Calculated properties

crystal, symmetry, case, theory, remark, result
alpha-Al2O3, R-3c, "interstitial W, charge +2, spin 1, about S6 symmetry, nucleus: O with 4 Al at 1.86 to 2.00 Å, 3.3 Å from the atom with the most spin, mean of 6 alike", DD-PBE0 on HSE06 geometries, -, a_iso(¹⁷O) 0.52 MHz; electron–nuclear dipolar coupling constant T for ¹⁷O (A∥ = A_iso + 2T) -0.23 MHz; ¹⁷O quadrupolar coupling constant C_Q 2.34 MHz; N↑ − N↓ in the atom's Voronoi cell 0.002 electrons
the reaction CH3CH2I* → C2H5* + I* on Ru(0001) precovered with 2.0 CH2CHCHCH2 per nm², -, 1.02 nm² cell, RPBE//rev-vdW-DF2, "the barrier may be too low, as DFT didn't follow the whole path; any barrier to entering the layer is left out", transition-state energy relative to the gas-phase reactant 0.08 eV
bare Pd(111) substrate, -, "ordered monolayer of the carboxylic acid C11H5F17O2 (R-COOH → RCOO* + ½ H2, R = 1H,1H,2H,2H-perfluorodecyl)", rev-vdW-DF2, "this kind of calculation missed its lab check; r2SCAN+rVV10's magnetism here may be an artefact; at one density or more, without spin, though the layer may be magnetic", "grafting density σ with minimum energy per molecule (σ = 2.54, 3.05 or 3.81) 3.05 molecules/nm²"
the reaction SiH2I2* → SiH2I* + I* on Si-terminated Mo3Si(110) precovered with 8.9 Cl per nm², -, 1.35 nm² cell, rev-vdW-DF2, "not checked against measurements; it may split as it lands; the layer rearranges into a higher form than its reference, and a lower one may exist", reaction energy at infinite separation of the adsorbed species 1.44 eV
"*Si₂H₆ + *Cl → *SiH₃SiH₂ + *HCl on tetragonal WSi₂(112), Si-terminated, with 8.0 Cl/nm² preadsorbed", -, 1.24 nm² cell, optB88-vdW//rev-vdW-DF2, "the same calculation in rev-vdW-DF2 missed its lab check on clean surfaces' barriers; the layer has a lower arrangement that the search missed; the barrier may be too high, as the path starts above the reactants' lowest state; the surface itself rearranges; the layer rearranges into a higher form than its reference, and a lower one may exist; may include a further rebuilding of the surface", "E_TS(covered) − E_TS(clean), both relative to the gas phase 1.65 eV"
bixbyite indium oxide, Ia3̄, "substitutional aluminum on the indium site paired with substitutional molybdenum on the indium site, charge +1, spin 1, on the In site with 6 O at a mean 2.18 Å and the In site with 6 O at a mean 2.19 Å, about C1 symmetry, nucleus: Al with 6 O at 1.94 to 2.15 Å, part of the defect, 3.3 Å from the atom with the most spin", HSE06, the isotropic part lacks core polarization, smallest-magnitude principal value of the ²⁷Al hyperfine tensor 10.9 MHz; aluminum-27 A-tensor principal value ranked second by magnitude 11.0 MHz; principal ²⁷Al hyperfine coupling of largest magnitude 13.4 MHz
O vacancy near the interface of HfO2/SiO2 on Si(001) (model 2), -, "2.8 Å into the amorphous SiO2 from interface 3, the second interface of SiO2 with HfO2, at a site bonded to 2 Si", r²SCAN, one site in one model; a metastable level in HSE06; the carrier is trapped on other atoms nearby; its rebonding leaves an atom further out short of a bond; the defect moves or rebonds away from this site; not converged with the cell's size; the same calculation in HSE06 missed its lab check, thermodynamic transition level ε(+2/+1) relative to the Si valence band maximum 0.37 eV
oxidation of the Ge–Ge bond in the Ge model cluster GeH₂(GeH₃)-GeH₃ by aqueous H₂O₂, -, "3 further explicit waters, etchant at 1 mol/L, one-step oxidation", B3LYP-D4/C-PCM, this method missed its lab check; ωB97M-V's barriers for Ge and SiGe are far above those from measured etch rates, free-energy increase ΔG at 25 °C between the two states identified by ωB97M-V as setting the barrier 168.5 kJ mol⁻¹
beta-silicon carbide, -, "substitutional boron on the carbon site paired with a vacant carbon site, 3C polytype, charge 0, spin 1/2, about Cs symmetry, nucleus: Si with 3 C at 1.86 to 1.91 Å, 3.19 Å from the atom with the most spin, mean of 2 alike", r²SCAN on HSE06 geometries, the isotropic part lacks core polarization, A_iso(²⁹Si) -132 MHz; ²⁹Si anisotropic hyperfine parameter b (with A∥ = a + 2b) -16.4 MHz
reaction Ta(NH2)Cp2* → TaCp2* + NH2* on N-terminated ε-TaN(10-11), -, -, harmonic transition-state theory on RPBE//rev-vdW-DF2, -, "decadic logarithm of the forward rate coefficient in s⁻¹ at 200 °C 3.0; decadic logarithm of the forward rate coefficient in s⁻¹ at 300 °C 4.6; decadic logarithm of the forward rate coefficient in s⁻¹ at 400 °C 5.8; log10 of the reverse rate constant in s⁻¹ at 300 °C, per site at unit coverages -3.1"
the reaction TiO(CH3CH(CH3)O)3* → Ti(CH3CH(CH3)O)3* + O* on N/Ti-terminated TiN(100), -, -, harmonic transition-state theory on rev-vdW-DF2, this method missed its lab check on barriers, decadic logarithm of the forward rate coefficient in s⁻¹ at 200 °C -12.5; decadic logarithm of the forward rate coefficient in s⁻¹ at 300 °C -7.8; decadic logarithm of the forward rate coefficient in s⁻¹ at 400 °C -4.6
Al(CH₃)₂Cl adsorbed on Al-terminated Al₃Ta(110) precovered with 8.6 Cl per nm², -, 1.4 nm² cell, rev-vdW-DF2, the surface itself rearranges; an adsorbed state may be short-lived; the layer has a lower arrangement that the search missed; may include a further rebuilding of the surface, net charge of the adsorbed species by Bader analysis -0.85 e; Δφ on adsorption -0.28 eV; highest harmonic vibrational frequency of the adsorbate 3055 1/cm
monoclinic gallium oxide, -, "substitutional osmium on the gallium site, on the Ga site with 6 O neighbours at a mean 2.00 Å, net spin 2 μB at charge +1 and 1 μB at charge 0", DD-r²SCAN, such values missed their lab check, "photon energy of vertical emission on electron capture at charge +1, if radiative 0.62 eV; E_abs for electron photoemission to the conduction band from q = 0 (vertical) 2.35 eV"
reaction SiH4* → SiH3* + H* on Si-terminated IrSi(011) (axes b < a < c) precovered with 2.5 CH2CHCH2 per nm², -, 1.57 nm² cell, rev-vdW-DF2, this method missed its lab check on clean surfaces' barriers; any barrier to entering the layer is left out, transition-state energy relative to the gas-phase reactant -0.18 eV
Ge atom inserted into amorphous Ni₅₅W₄₅, -, "relaxed from the largest voids, mean over sites", r²SCAN, this method missed its lab check; a learned potential made the glass; other atoms move most in some hops; some hops end in hardly any well; single hops understate the barrier to diffusion, activation energy of the lowest-barrier elementary jump 1.75 eV
oxygen atom occupying an interstitial hole at the Σ3 (112)[11̄0] symmetric tilt CSL boundary in CsCl-structure IrAl, -, one solute atom per 0.88 nm², PBEsol, not checked against measurements, "segregation energy at the most stable site, relative to an interstitial site in bulk IrAl (negative = favourable) -1.64 eV"
solid Lu(C2H12B2N)3(thf) (C2H12B2N has SMILES [BH3-][N+]([BH3-])(C)C), -, "molecular crystal, space group P21/c, 4 formula units per primitive cell", r²SCAN-D4//rev-vdW-DF2, "the same calculation in rev-vdW-DF2 missed its lab check on differences between like compounds; melting and decomposition are ignored; this method overstates metal-organics' vapor pressures, on average over tenfold", log10 of the vapor pressure in Pa at 25 °C -4.7; log10 of the vapor pressure in Pa at 200 °C 3.6; log10 of the vapor pressure in Pa at 250 °C 4.9; log10 of the vapor pressure in Pa at 300 °C 6.0; temperature giving 1 Torr saturation vapor pressure over the solid 429 K
"V-substituted 2H-MoSe₂ (P63/mmc, 4.17% of Mo replaced, N_V = 6.7×10²⁰ cm⁻³)", -, "bulk layered crystal, periodic array of neutral dopants, at the undoped r2SCAN+rVV10 lattice", r²SCAN on r²SCAN+rVV10 geometries, not checked against measurements, SOC correction to E_V − E_F in a rigid-band model of the pristine host at equal hole density 0.000 eV
MoI4 adsorbed on Si-terminated tetragonal MoSi2(112) precovered with 4.0 N(CH3)2 per nm², -, 1.24 nm² cell, rev-vdW-DF2, this method missed its lab check on clean surfaces; it may split as it lands; an adsorbed state may be short-lived; it binds differently on the clean surface, ΔE_ads relative to the clean surface (positive = weaker adsorption) 2.83 eV
adsorbate-free Ir(111), -, "band of the C-C stretch of CH3 bonded to C (2 modes per cell) at the reacting site after the step ZnEt* → Zn* + Et* (earlier: ZnEt2 dissociates at its bond to Et), 1.0 nm² cell", r²SCAN+rVV10, not checked against measurements; noisy force constants; the product may have lower forms, IR band intensity per simulation cell (electric field along the surface normal) 1.7 km/mol
aqueous [MoO3(HPO4)]²⁻, -, "tetrahedral, singlet, ligand bound by 1 phosphoryl O, protonated at phosphoryl O; ligand, in any protonation state: phosphate", ωB97M-V/SMD//B3LYP-D4 with no outer waters, -, E_HOMO -9.988 eV; ε_LUMO (orbital may be diffuse) 0.868 eV; continuum-model energy of solvation -819.3 kJ mol⁻¹; dipole moment relative to the centre of mass 6.93 D
the reaction SiH3N(CH3)2* → SiH2N(CH3)2* + H* on Ni/Si-terminated NiSi(111) precovered with 3.5 N(CH3)2 per nm², -, 1.16 nm² cell, r²SCAN+rVV10//rev-vdW-DF2, "the same calculation in rev-vdW-DF2 missed its lab check on clean surfaces' barriers; the barrier may be far too high, as the path may not begin at the reactant's lowest pose; getting through the layer probably has a higher barrier; it binds differently on the clean surface; the clean surface's value is doubtful", "E_TS(covered) − E_TS(clean), both relative to the gas phase 1.14 eV"
monoclinic zirconia, -, "substitutional rhodium on the zirconium site, charge 0, spin 1/2, about C1 symmetry, nucleus: O with 1 Rh at 2.08 Å and 3 Zr at 2.18 to 2.30 Å, 2.08 Å from the atom with the most spin", HSE06, -, smallest-magnitude principal value of the ¹⁷O hyperfine tensor -0.53 MHz; ¹⁷O HFC principal value A_ii (second largest in magnitude) 1.29 MHz; largest-magnitude principal value of the ¹⁷O hyperfine tensor -20.3 MHz; core correction A_1c to the ¹⁷O Fermi-contact hyperfine coupling 4.21 MHz
the reaction Al(CH3CH(CH2)CH3)Cl2* → Al(CH3CH(CH2)CH3)Cl* + Cl* on Al-terminated Ni2Al3(10-11), -, -, r²SCAN+rVV10//rev-vdW-DF2, this method puts whole depositions too far uphill, reaction energy at infinite separation of the adsorbed species 0.11 eV